GGA-PBEsol gives rhombohedral LiSbO₃ in #148 a CBM effective mass of 0.43 m_e.